Computed values

When a C atom (in C5H7O2; bonded to O and 2 C, and to C of the surface) of reacted acetylacetone (enol) (split into C5H7O2 (on C) and H (on C)) on bare diamond(100), with symmetric dimers (2×1) (coverage 0.99 per nm²) is calculated with r²SCAN+rVV10 (remark: other products may be lower), the bond length C-O is 1.47 Å, the shortest bond length C-C is 1.50 Å, the longest bond length C-C is 1.57 Å, the bond length C-C (to the surface) is 1.58 Å and the height above the adsorbate-free surface's top heavy atom is 1.6 Å.
When a C atom (in C5H7O2; bonded to O and 2 C; one of 2 alike) of reacted acetylacetone (enol) (split into C5H7O2 (on Zn) and H (on O)) on fluorinated wurtzite ZnO(10-10) (F coverage 11.9 nm⁻²) (surface coverage 0.75 nm⁻²) is calculated with r²SCAN+rVV10 (remark: the surface is metastable, as it has a lower form; other products may be lower), the bond length C-O is 1.29 Å, the shortest bond length C-C is 1.39 Å, the longest bond length C-C is 1.49 Å and the height above the adsorbate-free surface's top heavy atom is 1.1 Å.
When a C atom (bonded to O and Co) of intact adsorbed CoCp(CO)2 on bare (-111) surface of monoclinic HfO2 (surface coverage 0.76 nm⁻²) is calculated with r²SCAN+rVV10, the bond length C-O is 1.19 Å, the bond length C-Co is 1.65 Å and the height above the adsorbate-free surface's top heavy atom is 1.3 Å.